Computed values

With DFT-HSE06, we obtain for Cl replacing S (Cl_S) (next to 3 In and 1 Rh) in rhodium indium sulfide (RhIn2S4) (Imma, no. 74) (1/16 substitution) a density of electronic states g(E) within roughly 0.4 eV on either side of the Fermi level of 0.179 states/eV per atom. Calculations on Te replacing Ca (Te_Ca) in rock-salt CaO (Fm-3m, no. 225) (1/16 substitution) with DFT-HSE06 (remark: doubtful: the run may have ended in a false, metastable or unconverged electronic or spin state) yield an average bond length at the dopant site (6 nearest neighbors) of 2.544 angstrom and a change in cell volume per atom of 2.512 %. Calculations on Mg6S4TeSe (P1, no. 1) with vdW-DF3-opt2 (remark: doubtful: it includes the strain energy of another functional's geometry) yield a ΔH_mix relative to Mg3S2Se (Cm) and Mg3S2Te (Cm) of 0.314 meV atom⁻¹. With SCAN, we obtain for SnTiZn2Na4S2Se6 (Cm, no. 8) (remark: doubtful: it includes the strain energy of another functional's geometry) an E_form of -1.00 eV per atom.